DFT results

At the LAK on r2SCAN geometries level, a Ga atom (bonded to 4 O; 3.83 Å from the defect) at an O vacancy (charge +2; the missing O was bonded to 1 In and 2 Ga; nearest metals Ga at 2.2 Å, In at 2.5 Å, Ga at 2.7 Å, Ga at 3.2 Å and In at 3.7 Å) in a-InGaZnO$_4$ (cooling rate 3 K/ps) (remark: such values missed their lab check; a learned potential made the glass; includes a lasting rearrangement of the glass) shows a quadrupole coupling C_Q of ⁷¹Ga of -23.3 MHz.